{"formula": "scheelite strontium tungstate", "xc": "hybrid DFT (HSE06)", "calculated electronic band gap [eV]": 5.95}
{"formula": "CrO6RhTl", "sg": "P312", "xc": "SevenNet-0 (machine-learned potential)", "mean atomic volume [Å³ per atom]": 12.1}
{"formula": "B2BiO7PbSb", "sg": "R3", "xc": "TASK", "directionally averaged hole effective mass (harmonic mean) [m_0]": 0.676}
{"formula": "AlB2-type niobium diboride", "case": "(10-10) biaxial strain, ε = +1.2%", "xc": "HSE12s", "density of states N(E) averaged over approximately EF ± 0.2 eV [states/eV per atom]": 0.296, "average Fermi velocity [10⁵ m/s]": 9.771}
{"formula": "Ni4PtRuSi6", "sg": "Pmm2", "xc": "hybrid DFT (HSE06)", "calculated electronic band gap [eV]": 0.00}
{"formula": "AlGa4P5", "sg": "I-4m2", "xc": "DFT-PBEsol", "directionally averaged hole effective mass (harmonic mean) [m_0]": 0.235}
{"formula": "Ni4W3", "sg": "I4/mmm", "xc": "DFT (LDA)", "calculated electronic band gap [eV]": 0.00}
{"formula": "uranium arsenide", "sg": "P63/mmc", "case": "initial structure: wurtzite", "xc": "DFT (r2SCAN)", "net magnetic moment μ [μB per atom]": 1.48}
{"formula": "GeHf3O", "sg": "Cmcm", "case": "uniaxially strained by +1.2% along [100]", "xc": "DFT (r2SCAN)", "589 nm reflectivity [%]": 50.01, "index of refraction at 589 nm": 3.121, "extinction coefficient κ (λ = 589 nm)": 2.827, "index of refraction at 193 nm": 1.867, "extinction coefficient κ (λ = 193 nm)": 1.841}
{"formula": "PbBrCl", "sg": "Cmmm", "case": "on the lattice of CaBrCl", "xc": "HSE06@PBE", "calculated smallest direct gap [eV]": 3.076}
{"formula": "HgI2", "sg": "Cmc21", "xc": "r²SCAN+rVV10", "conduction-band effective mass [m_0]": 0.77, "experimental value": "HgI2 (phase not stated): electron mass 0.36 m_e (in the basal plane, polaron mass, at 5 K or lower, cyclotron resonance)"}
{"formula": "Fe3Re13", "sg": "Amm2", "xc": "DFT-PBEsol", "calculated electronic band gap [eV]": 0.00}
{"formula": "GaGeHf4Si2", "sg": "P-6m2", "xc": "DFT (r2SCAN)", "heat of formation [eV atom⁻¹]": -0.50}
{"formula": "As2AuCdLa", "sg": "P3m1", "xc": "PET-OMAD-S (machine-learned potential)", "mean atomic volume [Å³ per atom]": 23.8}
{"formula": "Ag3Co2Ir3", "sg": "Amm2", "case": "keeping the Co2Ag3Cu3 lattice", "xc": "DFT-PBEsol", "avg. NN distance rNN [Å]": 2.532, "average Ir-site bond length (11 nearest neighbors) [Å]": 2.616}
{"formula": "Co3Ni2Cu", "sg": "P4mm", "xc": "vdW-DF-C09", "density of states N(E) averaged over approximately EF ± 0.2 eV [states/eV per atom]": 1.030, "electron spin polarization in an energy window around EF [%]": -65.19, "largest single-site spin moment (m_max) [Bohr magnetons]": 1.562}
{"formula": "NiPd2Sn4", "sg": "C2/m", "xc": "DFT-PBEsol", "heat of formation [eV atom⁻¹]": -0.39}
{"formula": "AsAu3S4", "sg": "Pmn21", "xc": "DFT-PBEsol", "remark": "doubtful: the gap is so narrow that the bands may be inverted", "directionally averaged hole effective mass (harmonic mean) [m_0]": 0.315}
{"formula": "vanadium monoselenide", "sg": "P63/mmc", "case": "(10-10) in-plane biaxial strain of +2.4%, no out-of-plane cell relaxation", "xc": "DFT (r2SCAN)", "remark": "not the ground state", "net magnetic moment μ [μB per atom]": 1.50}
{"formula": "NpRh2Si2", "sg": "I4/mmm", "xc": "OFR2", "net magnetic moment μ [μB per atom]": 0.82}
{"formula": "Pb5Se3Te2", "sg": "C2/m", "case": "at 1.5 GPa", "xc": "GW (G0W0@r²SCAN)", "calculated smallest direct gap [eV]": 0.830}
{"formula": "Ni7Pt3", "sg": "Amm2", "xc": "DFT (r2SCAN)", "heat of formation [eV atom⁻¹]": -0.07, "experimental value": "Pt0.3Ni0.7 (alloy, Fm-3m): formation enthalpy -7.811 kJ/mol (298 K, solid solution, from solid Pt and Ni)"}
{"formula": "TaSn2", "sg": "Fddd", "xc": "r²SCAN-L", "density of states N(E) averaged over approximately EF ± 0.4 eV [states/eV per atom]": 0.509}
{"formula": "PtCu3Al6", "sg": "P3m1", "case": "+1.2% biaxial strain in the (0001) plane", "xc": "PET-OMat-S (machine-learned potential)", "mean atomic volume [Å³ per atom]": 15.6}
{"formula": "nitrogen", "sg": "C2/c", "xc": "HSE06+D3", "remark": "doubtful", "directionally averaged hole effective mass (harmonic mean) [m_0]": 5.047}
{"formula": "Pu2Au2In", "sg": "P4/mbm", "xc": "PET-OMat-S (machine-learned potential)", "remark": "not the ground state; without LO-TO splitting", "top zone-centre optical mode [cm⁻¹]": 125}
{"formula": "AuBa2CoN", "sg": "P4/mmm", "case": "(001) biaxial strain, ε = -0.5%", "xc": "DFT-PBEsol", "mean atomic volume [Å³ per atom]": 22.2}
{"formula": "Ge3Nb2V2", "sg": "R-3m", "xc": "DFT-PBEsol", "heat of formation [eV atom⁻¹]": 0.01}
{"formula": "Al3As8Ga5", "sg": "R3m", "case": "uniaxially strained by +0.5% along [11-20]", "xc": "PET-MAD-S 1.6 (machine-learned potential)", "energy relative to the unstrained structure [meV/atom]": 0.179, "uniaxial stress (tension positive) [GPa]": 0.512}
{"formula": "Ba5SrTi4O14", "sg": "Amm2", "case": "at 3 GPa", "xc": "PBEsol+U", "calculated electronic band gap [eV]": 2.26}
{"formula": "Mo5NbW4", "sg": "P4/mmm", "xc": "BLYP", "mean atomic volume [Å³ per atom]": 16.7}
{"formula": "BiCu3Se4", "sg": "I-42m", "xc": "vdW-DF-cx", "density of states N(E) averaged over approximately EF ± 0.2 eV [states/eV per atom]": 0.608}